DFT results

With DFT (r2SCAN), we obtain for the (110) surface of rutile ZnF2 in P42/mnm (ending in F over Zn2F2) a specific surface energy of 0.59 J m-2. Calculations on Sr on Hf's site next to W on Hf's site in monoclinic HfO2 in P21/c with DFT (r2SCAN) (remark: the host may rearrange around Sr_Hf–W_Hf(+2)) yield a metastable ε(+2/+1) − Ev of -0.11 eV. With DFT (r2SCAN), we obtain for tetragonal Ga2PSb (101) in I-42d, no. 122 (terminated by a half layer of Sb, with Ga beneath) an averaged surface energy E_surf of 0.87 J m-2, an unoccupied surface-state depth (Ec − Ess) of 0.26 eV and an average of the principal surface stresses (mean of both faces, tension positive) of 1.3 N/m. With DFT (r2SCAN), we obtain for hexagonal BaGaO7YZn3 (10-10) in P63mc, no. 186 (terminated by a half layer of O, with BaYZn beneath) a specific surface energy of 1.23 J m-2. Calculations on N on Se's site in Sr2Si2Se5 in P21/c (site 4e at 0.09 0.08 0.94) with r2SCAN+rVV10 with HSE06 band edges (remark: further charges may be stable) yield a number of unpaired electrons in the 0 charge state of 1 and a number of unpaired electrons in the -1 charge state of 0.00. Calculations on the (001) surface of Y2Ni2Sn in Immm (ending in Y over Ni2Sn) with DFT (r2SCAN) yield a specific surface energy of 1.25 J m-2. Calculations on an electron trapped by its own lattice distortion in cubic ruthenium ditelluride with DFT (r2SCAN) (remark: no self-trapped carrier was found) yield a self-trapping energy of 0.00 eV. With DFT (r2SCAN), we obtain for hexagonal GaLa3MnS7 (11-20) in P63, no. 173 (La-terminated, with LaS2 beneath) a specific surface energy of 0.78 J m-2. Calculations on a missing hydrogen atom in cubic H6Na2Pt in Fm-3m, no. 225 with r2SCAN with HSE06 band edges yield an ε(+1/0) − Ev of 2.33 eV, an Ec − ε(+1/0) of 2.28 eV, an ε(0/−1) − Ev of 3.86 eV and an Ec − ε(0/−1) of 0.74 eV. Calculations on a hole trapped by its own lattice distortion in monoclinic Y4Al2O9 in P21/c, no. 14 with DFT (r2SCAN) yield a self-trapping energy of 0.98 eV, a height of the level above the top of the valence band of 2.46 eV, a strain energy of the distorted lattice of 1.48 eV and a hopping activation energy Ea of 0.56 eV. Calculations on barium-site potassium in orthorhombic Ba2O3Sr in Immm, no. 71 with r2SCAN with HSE06 band edges (remark: further charges may be stable) yield an ε(0/−1) − Ev of 0.41 eV and an Ec − ε(0/−1) of 3.13 eV. With hybrid DFT (HSE06), we obtain for migration of the magnesium interstitial in germanium (+2 charge state) a migration barrier in all three dimensions of 0.80 eV. With hybrid DFT (HSE06), we obtain for trigonal GST-225 (0001) (Te-terminated, with Sb beneath, from the bulk band edges) an ionization potential of 4.57 eV. Calculations on a chemically disordered alloy of NbN0.233S0.767 in P-6m2, no. 187 with DFT (r2SCAN) yield a heat of mixing of 130.5 meV per atom, a regular-solution interaction parameter of 1.459 eV per shared site, a mass per unit volume of 6.86 g cm⁻³ and a (V − V_Vegard)/V_Vegard of 1.4 %. Calculations on tetragonal Ga2GeTe (001) in I-42d, no. 122 (terminated by a half layer of Ga, with GeTe beneath) with r2SCAN+rVV10 yield a perpendicular relaxation of the outermost gallium atoms away from the slab's central plane of -1.24 Å. With DFT (r2SCAN), we obtain for tetragonal Ag2BaGe2 (001) in I4/mmm, no. 139 (Ba-terminated, with Ge beneath) an electron work function of 1.90 eV.